DFT results

Ni2AgCu5 [Pmm2] by DFT (LDA) => computed electronic band gap 0.00 eV
intermetallic Cu4In2Sn [#166] by DFT-PBEsol => computed electronic band gap 0.00 eV
In3Ga5Se5S3 [P3m1] by HSE06+D3 => computed electronic band gap 1.73 eV
intermetallic Y4Pt4Ga [#12] by DFT-PBEsol => computed electronic band gap 0.00 eV
Hg3Pb2S2Te3 [#44], under an applied pressure of 6 GPa by DFT-PBEsol => computed electronic band gap 0.00 eV
FeScSrBaO6 [#216], in the BaSrLaFeO6 lattice by TM => computed electronic band gap 0.21 eV
PtSSe [#156], under uniaxial strain of -0.5% in the [11-20] direction by rev-vdW-DF2 => computed electronic band gap 0.00 eV
Co6PdGe4 (cobalt palladium germanide) [#156] by HSE12 => computed electronic band gap 0.00 eV